DFT-PBEsol run on Ga2AlAsTe3 [Cm], (010) surface, 8.2 Å film finished: theoretical smallest direct gap = 1.097 eV
DFT-PBEsol run on MgFeCr4O8 [Imm2], neutral O vacancy (site 2 of 4), 28-atom cell finished: density of states within about 0.4 eV of the Fermi level = 0.246 states/eV per atom, spin polarisation near the Fermi level = -92.73 %, net spin moment of the cell = 8 μB, largest spin moment on one atom = 3.271 μB
DFT-PBEsol run on Bi3 Cs6 Sb3 Sn2 [P1, triclinic] (remark: doubtful: it relaxed to a cell whose proportions differ from the given one's by over 8%) finished: formation energy = -0.37 eV/atom
DFT-PBEsol run on NbCr6Sn5Ge [P-6m2] finished: formation energy = 0.14 eV/atom
DFT-r2SCAN run on zinc-blende gallium(III) nitride, substitutional B impurity at the Ga site, 1 in 16 finished: theoretical widest gap near the Fermi level = 2.337 eV, theoretical gap between filled and empty levels = 2.337 eV [measured: undoped GaN (zincblende, F-43m): band gap = 3.3 eV (0 K)]
DFT-HSE06 run on Ba2 Mn1 O4(001) slab [I4/mmm, tetragonal], 13.1 Å film (remark: not the ground state; doubtful: it includes the strain energy of another functional's geometry) finished: surface energy = 0.29 J/m2
r²SCAN+D3(BJ) run on Al1 Lu1 Mg1 O4(112̄0) slab [R3m, rhombohedral], 6.7 Å film finished: electron affinity = 1.79 eV
HSEsol run on silicon dioxide [P6₃22, hexagonal] finished: theoretical widest gap near the Fermi level = 7.322 eV, theoretical gap between filled and empty levels = 7.322 eV [measured: SiO2 (amorphous, fused silica): band gap = 9.0 eV (298 K)]
PET-OMAD-S (machine-learned potential) run on Ga1 Ru2 W1 [P4/mmm, tetragonal] finished: shear modulus (Hill average) = 104.0 GPa, Young's modulus (Hill average) = 276.0 GPa, elastic constant C11 = 355.6 GPa, elastic constant C12 = 232.2 GPa, elastic constant C13 = 224.5 GPa, elastic constant C33 = 328.4 GPa
DFT-r2SCAN run on Au2 V3 [I4/mmm, tetragonal], neutral Au vacancy defect, 25-atom cell, Au-rich finished: formation energy = 1.49 eV
DFT-r2SCAN run on O5 Sr1 V2 [P2₁/m, monoclinic], neutral O vacancy defect (next to 3 V), 32-atom cell finished: mean outward shift of the defect site's first shell of neighbours = -0.022 Å, largest shift of a host atom = 0.098 Å
MACE-MPA-0 (machine-learned potential) run on Ag1 Y5 [P4/mmm, tetragonal] finished: formation energy = -0.09 eV/atom
DFT-r2SCAN run on As1 Pt1 Sb1(001) slab [P2₁3, cubic], 9.3 Å film finished: surface energy = 0.99 J/m2
DFT (LDA) run on BeHg5Te6 [Cm], (010) surface, 13.5 Å film finished: theoretical band gap = 0.50 eV
DFT-r2SCAN run on Fe3 Ga1, (101̄0)-oriented film, about 13 Å thick, with Ti for the outermost Fe (remark: doubtful) finished: density of states within about 0.2 eV of the Fermi level = 0.677 states/eV per atom, spin polarisation near the Fermi level = -50.69 %, largest spin moment on one atom = 2.761 μB
DFT-r2SCAN run on hcp barium metal [P6₃/mmc, hexagonal], neutral He interstitial, 36-atom cell, from the pure elements finished: formation energy = 0.75 eV
DFT-HSE06 run on RaAs2O6 [P-31m], (10-11) surface, 7.0 Å film finished: mean distance to the nearest neighbour = 1.864 Å, distance between the film's outermost nuclei = 5.277 Å, shortest distance between two atoms = 1.680 Å
DFT-PBEsol run on Ti2TaMo3 [P3m1], (11-20) surface, 4.5 Å film finished: work function = 4.60 eV
DFT-r2SCAN run on CaPd4Bi2 [P42/mnm], (100) surface, 8.0 Å film finished: surface energy = 0.77 J/m2
r²SCAN+SOC run on Ga2 Ru1 Sc4 Zn1(101̄0) slab [R3̄m, rhombohedral], 5.3 Å film finished: density of states within about 0.2 eV of the Fermi level = 0.647 states/eV per atom
DFT-r2SCAN run on ordered Sn₀.₅Ge₆.₅C [Cm, monoclinic], substitutional Al impurity at the Ge site (site 1 of 13), 1 in 39 finished: lattice constant a = 6.716 Å, lattice constant b = 3.879 Å, lattice constant c = 25.72 Å, mean distance from the doped site to its 4 nearest neighbours = 2.418 Å, change in volume per atom = 0.042 %
DFT-PBEsol run on chalcopyrite AIS [I4̄2d, tetragonal], substitutional Rh impurity at the Ag site, 1 in 8 (remark: doubtful: the moment doesn't fit the electron count, so bands are partly filled on this k-mesh) finished: net spin moment of the cell = 1.111 μB, largest spin moment on one atom = 0.548 μB
DFT-PBEsol run on V3Ru4Ni [I4/mmm] finished: volume = 12.9 Å³/atom
DFT-r2SCAN run on Ag1 La1 Ni1 Si2(100) slab [P4/nmm, tetragonal], 8.3 Å film finished: density of states within about 0.2 eV of the Fermi level = 0.577 states/eV per atom